Calculated properties

- monoclinic W5Al [C2/m, monoclinic]: optB88-vdW density of states within about 0.4 eV of the Fermi level 0.550 states/eV per atom
- cubic USi3 [Pm-3m, cubic], Hf_U defect, Hf doping level: 12.5%: DFT-r2SCAN density of states within about 0.4 eV of the Fermi level 0.682 states/eV per atom
- cubic La3CdO4 [Pm-3m, cubic]: r2SCAN-L density of states within about 0.4 eV of the Fermi level 0.385 states/eV per atom
- Mg4Pt2PdAu [R-3m], neutral Au-on-Pt antisite, 32-atom cell: HSE12s density of states within about 0.4 eV of the Fermi level 0.267 states/eV per atom
- rhombohedral Ti2Al2Hf2C5 [R-3m, rhombohedral], Si_C defect (5-fold site), substitution level 1/15: DFT-PBEsol (remark: doubtful: the cells may differ in a second way, such as a distortion that only some of them made, so their differences needn't come from the stated change) density of states within about 0.4 eV of the Fermi level 0.295 states/eV per atom
- tetragonal YTaAl [P4/nmm, tetragonal], V_Y^× defect, supercell of 24 atoms: rev-vdW-DF2 density of states within about 0.4 eV of the Fermi level 0.940 states/eV per atom
- Zr2TaC2 [C2/c], neutral Zr interstitial, 30-atom cell: DFT-PBEsol density of states within about 0.4 eV of the Fermi level 0.390 states/eV per atom
- YPt5Ga2 [Fmmm]: SOGGA11 density of states within about 0.4 eV of the Fermi level 0.250 states/eV per atom
- tetragonal MgZr9In2 [P4/mmm, tetragonal], H_i^× defect, supercell of 24 atoms: DFT-r2SCAN density of states within about 0.4 eV of the Fermi level 0.855 states/eV per atom
- orthorhombic TiMo3Te8 [Pmm2, orthorhombic], F_i^× defect, supercell of 24 atoms: vdW-DF3-opt2 density of states within about 0.4 eV of the Fermi level 0.348 states/eV per atom
- monoclinic Rh8Pt3 [C2/m, monoclinic], V_Rh^× defect (site 2 of 4), supercell of 33 atoms: DFT-HSE06 density of states within about 0.4 eV of the Fermi level 0.982 states/eV per atom
- Ta4Mo5 [I4/mmm], Zr substituting for Ta, 1 in 12: rev-vdW-DF2 density of states within about 0.4 eV of the Fermi level 0.701 states/eV per atom
- monoclinic Pt4SSe4Te3 [Pm, monoclinic], Pt_Se^× defect (site 1 of 4), supercell of 24 atoms: rVV10 density of states within about 0.4 eV of the Fermi level 0.325 states/eV per atom
- orthorhombic Zr4PtGa3 [Pmm2, orthorhombic], V_Ga^× defect (site 2 of 3), supercell of 32 atoms: DFT-r2SCAN density of states within about 0.4 eV of the Fermi level 0.705 states/eV per atom
- tetragonal RhAu8 [I4/mmm, tetragonal]: MS-PBEl density of states within about 0.4 eV of the Fermi level 0.584 states/eV per atom
- monoclinic Y8P3S4 [C2/m, monoclinic], H_i^× defect, supercell of 30 atoms: DFT-HSE06 density of states within about 0.4 eV of the Fermi level 0.298 states/eV per atom
- orthorhombic Sc4As3S [Cmmm, orthorhombic], Lu_Sc defect (next to 4 As and 2 S), substitution level 1/16: DFT-r2SCAN density of states within about 0.4 eV of the Fermi level 0.250 states/eV per atom
- Rh4CuAl5 [P4/mmm], Ru substituting for Rh (site 2 of 2), 1 in 16: DFT-PBEsol density of states within about 0.4 eV of the Fermi level 0.238 states/eV per atom
- monoclinic Rh3CrAs4 [Pm, monoclinic]: DFT-HSE06 density of states within about 0.4 eV of the Fermi level 0.342 states/eV per atom, spin polarisation near the Fermi level -25.79 %, largest spin moment on one atom 2.649 μB
- Sc2Cu2Bi [P4/mbm], neutral Cu vacancy, 30-atom cell: DFT-r2SCAN density of states within about 0.4 eV of the Fermi level 0.549 states/eV per atom
- AlB2-type NbB2 [P6/mmm], Br substituting for B, 12.5% Br: SCAN density of states within about 0.4 eV of the Fermi level 0.387 states/eV per atom
- tetragonal Ca3Cu2O4Br2 [I4/mmm, tetragonal]: DFT-r2SCAN density of states within about 0.4 eV of the Fermi level 0.135 states/eV per atom
- orthorhombic FeRhAs2 [Pmn21, orthorhombic]: DFT-PBEsol density of states within about 0.4 eV of the Fermi level 0.542 states/eV per atom
- orthorhombic W7Mo5 [Cmmm, orthorhombic], tungsten-site vanadium (site 2 of 3), substitution level 1/14: BEEF-vdW density of states within about 0.4 eV of the Fermi level 0.552 states/eV per atom